| Formula | Symmetry | System | Theory | Remark | Result |
|---|---|---|---|---|---|
| cristobalite-like GeSe2 | I-42d | Pd on Ge's site | DD-RSH-CAM | less sure for a partly filled d or f shell | (0/2+) thermodynamic transition level above the valence band edge 0.54 eV; (0/2+) thermodynamic transition level below the conduction band edge 2.31 eV; (−/0) thermodynamic transition level above the valence band edge 0.93 eV; (−/0) thermodynamic transition level below the conduction band edge 1.92 eV; (2−/−) thermodynamic transition level above the valence band edge 1.74 eV; (2−/−) thermodynamic transition level below the conduction band edge 1.11 eV |
| In-Ga-O in the amorphous phase (In:Ga at. ratio 1:5) | - | O atom (bonded to 1 In and 2 Ga; 3.00 Å from the defect) at interstitial H (charge -1; as a hydroxyl; nearest metals Ga at 2.4 Å, In at 2.6 Å, Ga at 2.7 Å, Ga at 2.9 Å and Ga at 2.9 Å) | r2SCAN | such values missed their lab check; a learned potential made the glass; metals trap two of the electrons, and in HSE06 such forms are almost never as stable as charge +1 | ¹⁷O C_Q 4.59 MHz; quadrupolar asymmetry 0.47 |
| alpha-quartz SiO2 | #154 | (N(O)–Zr(Si)) defect complex, charge +2, spin 1/2, about C1 symmetry, nucleus: O with 2 Si at 1.58 to 1.61 Å, 3.45 Å from the atom with the most spin | r2SCAN on HSE06 geometries | in a test radical the isotropic part was over 25% off the all-electron value | isotropic ¹⁷O HFCC -2.77 MHz; anisotropic ¹⁷O hyperfine coupling constant b (A∥ = a + 2b) -3.03 MHz |
| the reaction Ru(cymene)(tmm)* → Ru(cyclo[C(CH(CH3)2)CHCHC(CH2)CHCH])(tmm)* + H* on Ru(0001) precovered with 7.5 NH per nm² | - | 1.59 nm² cell, cymene: p-cymene, tmm: trimethylenemethane | rev-vdW-DF2 | this method missed its lab check on clean surfaces' barriers; the layer has a lower arrangement that the search missed; it binds differently on the clean surface | change in transition-state energy from the clean surface, with both energies relative to the gas 1.24 eV |
| HfO2:Ho (18.8 cat%) in the monoclinic P21/c phase with compensating V_O on 4.69% of sites | - | no applied stress, one SQS realization with cell contents Hf26Ho6O61 | HSE06 | not checked against measurements | mean electronic dielectric constant 4.11 |
| am-Ga2O3 | - | O atom (bonded to 3 Ga; 2.53 Å from the defect) at interstitial H (charge -1; as a hydroxyl; nearest metals Ga at 2.4 Å, Ga at 2.5 Å, Ga at 2.7 Å, Ga at 2.7 Å and Ga at 2.8 Å) | r2SCAN | not checked against measurements; a learned potential made the glass; metals trap two of the electrons; without the cell's charged background, about 0.2 eV higher per unit of positive charge; with the core hole its sign may differ | initial-state O 1s core-level shift (CLS) from the mean O binding energy in the defect-free film 0.04 eV; ΔE_B(O 1s, initial state) with respect to the same site in the defect-free cell -0.25 eV |
| bare (-111) surface of monoclinic ZrO2 | - | surface Zr atom (bonded to 6 O, and to Br of the adsorbate; 1.3 Å below the adsorbate-free surface's top heavy atom; one of 3 alike) beside reacted SiBr4 (split into Br3Si (on O and Zr) and Br (on Zr)), coverage 0.75 × 10¹⁴ cm⁻² | r2SCAN on r2SCAN+rVV10 geometries | other products may be lower | initial-state Bader charge of Zr (no core hole) 2.61 e; final-state Bader charge of Zr, including the core-hole charge 2.62 e; range of initial-state Zr 3d5/2 core-level shifts among like atoms (max − min) 0.44 eV |
| CaF2 | Fm-3m | Na on Ca's site next to interstitial H, charge 0, atom: Na with 1 H at 2.18 Å and 8 F at 2.20 to 2.55 Å, part of the defect | HSE06 ΔSCF on r2SCAN geometries | such values missed their lab check, which had only other elements | Na 1s BE shift referenced to the sodium-on-calcium defect with charge -1 0.70 eV |
| gaseous HfCpH | - | name: (cyclopentadienyl)hydridohafnium | G0W0@ωB97X-D3(BJ)//ωB97X-D3(BJ) | not checked against measurements; a ground state's spin is unsure; spin-contaminated; a structure keeps a stray imaginary mode | vertical ionization energy from occupied level 7 (counted from the HOMO, degenerate levels as one) 18.0 eV; vertical ionization energy from occupied level 8 (counted from the HOMO, degenerate levels as one) 18.4 eV; vertical ionization energy from occupied level 9 (counted from the HOMO, degenerate levels as one) 22.9 eV; vertical ionization energy from occupied level 10 (counted from the HOMO, degenerate levels as one) 27.4 eV |
| In-Ga-Zn oxide (amorphous, 2:1:2 metal atomic ratio) | - | O atom (bonded to 2 In and 1 Ga; 3.39 Å from the defect) at interstitial H (charge -1; as a hydroxyl; nearest metals In at 2.6 Å, In at 2.6 Å, Zn at 2.8 Å, In at 2.9 Å and Zn at 3.1 Å) | HSE06 on r2SCAN geometries | such values missed their lab check; a learned potential made the glass; it may ionize in a larger cell; metals trap two of the electrons, and in HSE06 such forms are almost never as stable as charge +1 | ¹⁷O C_Q 4.60 MHz |
| α-Al2O3 | R-3c | Sc on Al's site, net spin 1 μB at charge +1 and 0 μB at charge 0 | HSE06 | from an extrapolated curve; such barriers missed their lab check, and real ones can be far lower | ΔE_b for hole capture, q = 0 (classical, from potential energy curves along the configuration coordinate) 0.25 eV; Marcus barrier for hole capture in charge state 0 0.28 eV |
| In-Zn-O in the amorphous phase (In:Zn at. ratio 2:1) | - | In atom (with a share of the trapped electrons; neighbours O at 2.11, 2.22, 2.35 and 2.47 Å; nearest metal In at 2.85 Å; 1.99 Å from the defect) at an O vacancy holding one H (charge -1; as H on metal; the missing O was bonded to 3 In; nearest metals In at 1.9 Å, In at 2.0 Å, In at 2.7 Å, Zn at 3.0 Å and Zn at 3.1 Å) | LAK on r2SCAN geometries | such values missed their lab check, which had only other elements; a learned potential made the glass; it may ionize in a larger cell; metals trap two of the electrons, and in HSE06 such forms are almost never as stable as charge +1 | ¹¹⁵In nuclear quadrupole coupling constant (C_Q) -285 MHz; quadrupolar asymmetry 0.79 |
| gas-phase silylation reaction Ti(N(CH3)2)4 + SiH2Cl2 → Ti(N(CH3)2)3(SiHCl2) + HN(CH3)2 | - | - | ωB97X-D3(BJ) | - | ΔS of reaction at 1 bar and 298 K 5.1 J/(mol K); reaction zero-point energy change ΔE_ZPE 12.1 kJ mol⁻¹ |
| diffusion of the pair of substitutional Zn and a vacancy on Al sites in bulk Al3Sc | - | - | RPBE | the same calculation in r2SCAN missed its lab check | diffusion barrier 0.93 eV |
| aqueous-phase complex formation equilibrium [Mn(H2O)6]³⁺ + C2H3O2⁻ ⇄ [Mn(C2H3O2)(H2O)5]²⁺ + H2O | - | ligand, in any protonation state: acetate | ωB97M-V/C-PCM//B3LYP-D4 with no outer waters | the same calculation in ωB97M-V/SMD missed its lab check | log10 of the stability constant at 25 °C 29.3 |
| surface reaction AlCl3* → AlCl2* + Cl* over NiAl(110) (Al/Ni termination) at an acac coverage of 2.4 per nm² | - | 1.64 nm² cell, acac: acetylacetonate | r2SCAN+rVV10//rev-vdW-DF2 | the same calculation in rev-vdW-DF2 missed its lab check on clean surfaces' barriers; the saddle has no imaginary mode on a rigid slab; the clean surface's cell may differ in width | change in transition-state energy from the clean surface, with both energies relative to the gas -0.27 eV |